MACE-MPA-0 (machine-learned potential) run on HfZrCN in R3m, -2.4% biaxial strain in the (0001) plane, other dimensions held finished: strain energy per atom = 31.05 meV atom⁻¹, avg. in-plane stress (+ = tension) = -17.87 GPa